Task: estimate the ωB97M-V//ωB97X-D3(BJ) result for the gas-phase dissociative electron attachment e⁻ + Hf(OMe)4(SMe2) → Hf(OMe)3(SMe2)⁻ (as loosely held pieces) + OCH3 (remark: not checked against measurements).
Answer: reaction threshold energy from thermochemistry at 0 K 4.86 eV

Task: estimate the DFT (r2SCAN) result for C-site Ge at a full 60° dislocation in cubic C (space group Fd-3m, #227) (Burgers vector 1/2⟨110⟩, line along ⟨110⟩, glide plane (111), core structure: glide set, with a 5/7 ring and its core atoms paired along the line, one defect per 10.1 Å of line).
Answer: shortest interatomic distance from Ge in the bulk crystal (charge state 0) 1.77 Å, Löwdin charge of Ge in the bulk, charge state 0 1.05 e and bulk defect relaxation volume (q = 0) 11.0 Å^3

Q: What does r2SCAN+rVV10 give for hydroxylated monoclinic ZrO2(001) with a bridging OH coverage of 7.5 per nm², in which 3.7 OH per nm² have been replaced by Br (1.07 nm² cell)?
A: The change in the vacuum level from the unmodified surface, with potentials aligned deep in the slab is 0.93 eV.

Q: What does RPBE on r2SCAN geometries give for vacancy-mediated osmium diffusion in hexagonal CW (space group P-6m2, #187) (on W's site, paired with a vacancy of W) (remark: the same calculation in r2SCAN missed its lab check)?
A: The Ea for diffusion at constant cv is 3.79 eV.

Task: estimate the DD-r2SCAN result for the tin-copper pair (Sn_Zn–Cu_Zn) in zincite (OZn) (in its lowest form at each charge) (remark: not checked against measurements).
Answer: minimum principal component of the elastic dipole tensor, charge state +1, Fermi level at the valence band maximum (positive for expansion) 5.0 eV, elastic dipole tensor, middle principal component, q = +1, EF at VBM, positive if the defect expands the lattice 12.9 eV and largest elastic dipole eigenvalue at charge +1, Fermi energy at the valence-band maximum (positive if the lattice expands) 15.0 eV

Task: estimate the RPBE result for Zn migration by the vacancy mechanism in Ni (space group Fm-3m) (path: the lowest for long-range travel, on Ni's site, paired with a vacancy of Ni).
Answer: migration barrier Em 1.11 eV

Q: What does DFT (r2SCAN) give for interstitial Na at the threading edge (a-type) dislocation in AlN (space group P63mc) (Burgers vector 1/3⟨11-20⟩, line along [0001], glide plane (1-100), core structure: 4 ring, one defect per 10.0 Å of line)?
A: The shortest interatomic distance from Na in the bulk crystal (charge state +1) is 2.10 Å and the Löwdin charge of Na in the bulk, charge state +1 is 0.89 e.

Task: estimate the ωB97M-V/C-PCM//B3LYP-D4 result for the Si-O bond-breaking step in wet etching of low-k OSG (modeled by the Si(CH3)2(OH)-OSiH3 cluster) by H3PO4 plus H3O⁺ in water (3 further explicit waters, etchant at 1 mol/L, its parts already together, direct path with no adduct) (remark: this method missed its lab check).
Answer: Δ‡G at 25 °C (greatest increase from the reactants or any preceding local minimum) 88.5 kJ mol⁻¹ and base-10 logarithm of the per-bond Eyring rate in s⁻¹ at 25 °C and a pre-associated etchant concentration of 1 mol L⁻¹ -2.7